PBEsol+DMFT run on CaCoOS in Cmc2_1, No. 36, +1.5% [010]/[100] shear strain finished: highest long-lived on-site d-electron moment in the paramagnetic (PM) phase = 2.782 μB, largest instantaneous d-electron local moment = 2.826 μB
PBEsol+DMFT run on Li2PdO2 in Immm, No. 71 finished: highest long-lived on-site d-electron moment in the paramagnetic (PM) phase = 0.014 μB, largest instantaneous d-electron local moment = 0.797 μB
PBEsol+DMFT run on TiAs (titanium arsenide) in P-6m2, No. 187, ε_biax = -3% in the (0001) plane finished: highest long-lived on-site d-electron moment in the paramagnetic (PM) phase = 0.299 μB, largest instantaneous d-electron local moment = 1.630 μB, quasiparticle mass enhancement 1/Z = 1.256
PBEsol+DMFT run on NaRhTe2 in P-3m1 finished: highest long-lived on-site d-electron moment in the paramagnetic (PM) phase = 0.010 μB, largest instantaneous d-electron local moment = 1.131 μB
PBEsol+DMFT run on Tl2MnSnSe4 in I-42m, No. 121 finished: highest long-lived on-site d-electron moment in the paramagnetic (PM) phase = 4.799 μB, largest instantaneous d-electron local moment = 4.820 μB
PBEsol+DMFT run on CsCl-type cobalt aluminide, +4.5% [001]/[110] shear strain finished: highest long-lived on-site d-electron moment in the paramagnetic (PM) phase = 0.143 μB, largest instantaneous d-electron local moment = 1.314 μB, quasiparticle mass enhancement 1/Z = 1.378
PBEsol+DMFT run on Mo3PdSe8 in R-3, No. 148 finished: highest long-lived on-site d-electron moment in the paramagnetic (PM) phase = 1.226 μB, largest instantaneous d-electron local moment = 2.111 μB
PBEsol+DMFT run on B2 RhZn finished: highest long-lived on-site d-electron moment in the paramagnetic (PM) phase = 0.082 μB, largest instantaneous d-electron local moment = 1.079 μB, quasiparticle mass enhancement 1/Z = 1.176
PBEsol+DMFT run on BaLaMnO4 in I4mm, No. 107 finished: highest long-lived on-site d-electron moment in the paramagnetic (PM) phase = 3.865 μB, largest instantaneous d-electron local moment = 3.956 μB
PBEsol+DMFT run on MnAl in Pm-3m, +2% biaxial strain in the (111) plane finished: highest long-lived on-site d-electron moment in the paramagnetic (PM) phase = 2.698 μB, largest instantaneous d-electron local moment = 3.055 μB
PBEsol+DMFT run on PdSe2 (palladium diselenide) in P2_1/c, No. 14, ε_biax = -1% in the (001) plane finished: highest long-lived on-site d-electron moment in the paramagnetic (PM) phase = 0.011 μB, largest instantaneous d-electron local moment = 0.831 μB
PBEsol+DMFT run on ε-iron monosilicide in P2_13, No. 198 finished: highest long-lived on-site d-electron moment in the paramagnetic (PM) phase = 0.272 μB, largest instantaneous d-electron local moment = 1.621 μB
PBEsol+DMFT run on Ti2VAg in P4_2/mmc, No. 131 finished: highest long-lived on-site d-electron moment in the paramagnetic (PM) phase = 0.624 μB, largest instantaneous d-electron local moment = 2.118 μB, quasiparticle mass enhancement 1/Z = 1.398
PBEsol+DMFT run on InVO4 (indium vanadate) in Cmcm, No. 63, +0.75% [010]/[001] shear strain finished: highest long-lived on-site d-electron moment in the paramagnetic (PM) phase = 0.050 μB, largest instantaneous d-electron local moment = 1.476 μB
PBEsol+DMFT run on Hf2ZrVN4 in P3m1, No. 156, in the Hf2ZrTaN4 lattice finished: highest long-lived on-site d-electron moment in the paramagnetic (PM) phase = 0.689 μB, largest instantaneous d-electron local moment = 1.855 μB, quasiparticle mass enhancement 1/Z = 1.387
PBEsol+DMFT run on Y2Ni4Si2AsP in Amm2 finished: highest long-lived on-site d-electron moment in the paramagnetic (PM) phase = 0.052 μB, largest instantaneous d-electron local moment = 0.970 μB, quasiparticle mass enhancement 1/Z = 1.156
PBEsol+DMFT run on SrMn2Sb2 in P-3m1, No. 164 (remark: not the ground state) finished: highest long-lived on-site d-electron moment in the paramagnetic (PM) phase = 3.676 μB, largest instantaneous d-electron local moment = 3.797 μB
PBEsol+DMFT run on MnFeInGa in Pmmm, No. 47, ε_biax = -1% in the (010) plane finished: highest long-lived on-site d-electron moment in the paramagnetic (PM) phase = 3.226 μB, largest instantaneous d-electron local moment = 3.445 μB
PBEsol+DMFT run on Zr3Ti2NbN6 in P3m1, No. 156 finished: highest long-lived on-site d-electron moment in the paramagnetic (PM) phase = 0.081 μB, largest instantaneous d-electron local moment = 1.604 μB, quasiparticle mass enhancement 1/Z = 1.098
PBEsol+DMFT run on MnSnBr6 in R-3, No. 148 finished: highest long-lived on-site d-electron moment in the paramagnetic (PM) phase = 4.828 μB, largest instantaneous d-electron local moment = 4.846 μB
PBEsol+DMFT run on ZnMnSn in P4/nmm, on the lattice of MgMnSn finished: highest long-lived on-site d-electron moment in the paramagnetic (PM) phase = 3.550 μB, largest instantaneous d-electron local moment = 3.682 μB
PBEsol+DMFT run on Sr2CuO3 in Immm (remark: doubtful: the run may have ended in a false, metastable or unconverged electronic or spin state) finished: highest long-lived on-site d-electron moment in the paramagnetic (PM) phase = 0.137 μB, quasiparticle mass enhancement 1/Z = 1.612
PBEsol+DMFT run on IrNiIn4 in P4/mmm finished: highest long-lived on-site d-electron moment in the paramagnetic (PM) phase = 0.027 μB, largest instantaneous d-electron local moment = 0.934 μB, quasiparticle mass enhancement 1/Z = 1.060
PBEsol+DMFT run on TlCoCl3 (thallium cobalt trichloride) in P6_3/mmc, No. 194, under biaxial strain of -2.4% in the (10-10) plane, other dimensions fixed finished: highest long-lived on-site d-electron moment in the paramagnetic (PM) phase = 2.827 μB, largest instantaneous d-electron local moment = 2.860 μB
PBEsol+DMFT run on NaMoCl6 in R-3, No. 148, +2% [0001] uniaxial strain finished: highest long-lived on-site d-electron moment in the paramagnetic (PM) phase = 0.919 μB, largest instantaneous d-electron local moment = 1.816 μB, quasiparticle mass enhancement 1/Z = 1.797
PBEsol+DMFT run on CaPdF6 in Fm-3m, No. 225, ε_biax = +3% in the (111) plane finished: highest long-lived on-site d-electron moment in the paramagnetic (PM) phase = 0.065 μB, largest instantaneous d-electron local moment = 0.991 μB
PBEsol+DMFT run on HfV2O4 in I4_1/amd, No. 141 finished: highest long-lived on-site d-electron moment in the paramagnetic (PM) phase = 2.793 μB, largest instantaneous d-electron local moment = 2.906 μB
PBEsol+DMFT run on PdB in I41/amd finished: highest long-lived on-site d-electron moment in the paramagnetic (PM) phase = 0.016 μB, largest instantaneous d-electron local moment = 0.850 μB, quasiparticle mass enhancement 1/Z = 1.034
PBEsol+DMFT run on LaNiSb2 in P4/nmm, No. 129 finished: highest long-lived on-site d-electron moment in the paramagnetic (PM) phase = 0.078 μB, largest instantaneous d-electron local moment = 0.957 μB, quasiparticle mass enhancement 1/Z = 1.200
PBEsol+DMFT run on Ruddlesden-Popper Sr3Fe2O6 in I4/mmm, +1.5% shear strain between [001] and [110] (remark: not the ground state) finished: highest long-lived on-site d-electron moment in the paramagnetic (PM) phase = 4.626 μB, largest instantaneous d-electron local moment = 4.660 μB
PBEsol+DMFT run on Nb4CuSn in I422, on the lattice of Nb4CuGa finished: highest long-lived on-site d-electron moment in the paramagnetic (PM) phase = 0.109 μB, largest instantaneous d-electron local moment = 1.756 μB, quasiparticle mass enhancement 1/Z = 1.109
PBEsol+DMFT run on MnZnP2O7 in C2, No. 5 finished: highest long-lived on-site d-electron moment in the paramagnetic (PM) phase = 4.865 μB, largest instantaneous d-electron local moment = 4.879 μB